When FeBi2RuO6 [R3] is calculated with DFT-r2SCAN (remark: doubtful: it includes the strain energy of another functional's geometry), the formation energy is -1.3 eV/atom.
We ran PET-MAD-S 1.6+D3(BJ) (machine-learned potential) on Zn4MgCaAs4 [P2/m] (+0.75% shear strain between [100] and [010]) and found that its lowest optical phonon at the zone centre (negative if imaginary) is 64.19 cm⁻¹.
We ran DFT-r2SCAN on rutile VO2 (remark: doubtful) and found that its density of states within about 0.2 eV of the Fermi level is 0.814 states/eV per atom.
When InSbNi2O6 [R3] (-1% biaxial strain in the (0001) plane) is calculated with PET-OMat-S+D3(BJ) (machine-learned potential), the volume is 11 Å³/atom.
We ran PET-MAD-S 1.6+D3(BJ) (machine-learned potential) on BaCdF2Cl2 [R-3m] and found that its volume is 24 Å³/atom.
We ran DFT-PBE on LaAgOS [P3m1] (-1.6% biaxial strain in the (0001) plane) and found that its lattice constant a is 4.129 Å, its lattice constant c is 5.894 Å, its density is 5.626 g/cm³, its mean distance to the nearest neighbour is 2.384 Å, its shortest distance from O to its first shell of neighbours is 2.384 Å and its longest distance from O to its first shell of neighbours is 2.384 Å. In experiments on unstrained LaAgOS (P4/nmm), the density is 6.3 g/cm³ (directly measured, not from X-ray cell, measured density).
When Ge2TiSbTe5 [P3m1] is calculated with rev-vdW-DF2, the net magnetic moment is 0.1 μB/atom.
When CrNb [R-3m] is calculated with DFT-PBE, the volume is 15 Å³/atom.